Calculated properties

We ran r²SCAN on monoclinic C$_4$N$_2$H$_{12}$Cl (space group P2$_1$/c) and found that its mean interatomic distance between chlorine and its 3 nearest neighbouring atoms is 2.247 Å.
We ran r2SCAN+rVV10 on Co4Se4Br3Cl (space group P1) and found that its mean interatomic distance between chlorine and its 3 nearest neighbouring atoms is 2.378 Å.
We ran r2SCAN+rVV10 on Co4Se4BrCl3 (space group P1) and found that its mean interatomic distance between chlorine and its 3 nearest neighbouring atoms is 2.362 Å.
When triclinic C$_{16}$N$_8$H$_{48}$BrCl$_3$ (space group P1) is calculated with r²SCAN, the mean interatomic distance between chlorine and its 3 nearest neighbouring atoms is 2.260 Å.
We ran HSE06+D3 on triclinic BrCClY$_2$ (space group P1) and found that its mean interatomic distance between chlorine and its 3 nearest neighbouring atoms is 2.743 Å.